| Crystal | Functional | Shortest bond from adsorbate Hf to surface N [Å] | Shortest bond from adsorbate Hf to surface Hf [Å] | Shortest bond from adsorbate H to surface Hf [Å] | Shortest bond from adsorbate N to surface Hf [Å] | Longest Hf-C bond length within the adsorbate [Å] | Longest C-C bond length within the adsorbate [Å] |
|---|---|---|---|---|---|---|---|
| HfHCp(NH) adsorbed on Hf/N-terminated HfN(100) | rev-vdW-DF2 | 2.18 | 3.08 | 2.02 | 2.14 | 2.55 | 1.43 |